Simulation summary

crystal; theory; remark; result
single H trapped at an O vacancy in amorphous Sn–Zn–O with an Sn:Zn cation ratio of 2:1; DD-PBE0; "a learned potential made the glass; not checked against measurements"; "standard deviation over sites of the reaction energy per H for filling the vacancy from H₂ gas, charge state 0 empty and +1 filled, Fermi level at the CBM 0.49 eV; standard deviation over sites of the reaction energy per H for filling the vacancy from H₂ gas, charge state +2 empty and +1 filled, Fermi level at the CBM 0.43 eV"
O vacancy occupied by a single H atom in amorphous In-Ga-Sn-O (In:Ga:Sn = 1:1:1); HSE06 (relaxed in HSE06); "a learned potential made the glass; not checked against measurements"; "standard deviation over sites of the reaction energy per H for filling the vacancy from H₂ gas, charge state 0 empty and +1 filled, Fermi level at the CBM 0.49 eV; standard deviation over sites of the reaction energy per H for filling the vacancy from H₂ gas, charge state +2 empty and +1 filled, Fermi level at the CBM 0.35 eV"
an O vacancy holding one H in amorphous In-Ga-Sn-Zn oxide (In:Ga:Sn:Zn = 2:1:1:2); HISS; "a learned potential made the glass; not checked against measurements"; "standard deviation over sites of the reaction energy per H for filling the vacancy from H₂ gas, charge state 0 empty and +1 filled, Fermi level at the CBM 0.35 eV; standard deviation over sites of the reaction energy per H for filling the vacancy from H₂ gas, charge state +2 empty and +1 filled, Fermi level at the CBM 0.60 eV"
an O vacancy holding one H in amorphous In-W oxide (In:W = 14:1); HSE06 (relaxed in HSE06); "a learned potential made the glass; not checked against measurements; only 4 of 12 sites gave a value"; standard deviation over sites of the reaction energy per H for filling the vacancy from H₂ gas, charge state 0 empty and +1 filled, Fermi level at the CBM 0.49 eV
single H trapped at an O vacancy in amorphous In–W–O with an In:W cation ratio of 5:1; HSE06; "a learned potential made the glass; not checked against measurements; only 6 of 12 sites gave a value"; standard deviation over sites of the reaction energy per H for filling the vacancy from H₂ gas, charge state +2 empty and +1 filled, Fermi level at the CBM 0.31 eV